DFT results

| crystal | system | method | remark | apparent barrier along the proposed path, referenced to the gas-phase reactant [eV] |
|---|---|---|---|---|
| reaction TiCpCl3* → TiCpCl2* + Cl* on Si-terminated C54-TiSi2(111) precovered with 8.8 Cl per nm² | 1.36 nm² cell | r2SCAN+rVV10//rev-vdW-DF2 | the same calculation in rev-vdW-DF2 missed its lab check on clean surfaces' barriers; the layer has a lower arrangement that the search missed; the surface itself rearranges; counts from the reactant's rearranged layer; the top may be too high, as its layer is in a higher form than the reactant's; the search may have missed a lower arrangement of the layer; may include a further rebuilding of the surface; no saddle, and the path may rise further | 1.52 |
| reaction SiH4* → SiH3* + H* on Si-terminated MnP-type RhSi(011) (axes b < a < c) precovered with 4.4 PF3 per nm² | 1.58 nm² cell | r2SCAN+rVV10//rev-vdW-DF2 | the same calculation in rev-vdW-DF2 missed its lab check on clean surfaces' barriers; any barrier to entering the layer is left out; no saddle was found on the path; the top lies below the separated reactants or products | -0.37 |
| BH$_{3}$(a) → BH$_{2}$(a) + H(a) on Ir(211) precovered with 1.6 hexafluoroacetylacetonato ligands/nm² | 1.82 nm² cell, hfac: hexafluoroacetylacetonate | RPBE//rev-vdW-DF2 | no saddle, as the path falls straight to the products; a reactant or product has no intact minimum; further bonds break past the saddle | -1.96 |